Computed values

PET-OMat-S (machine-learned potential) gives the neutral Ni vacancy (Vac(Ni)) in Pt2Mo-type Ni₂V (27-atom simulation cell, Ni-rich chemical potentials) a formation energy of 2.0 eV.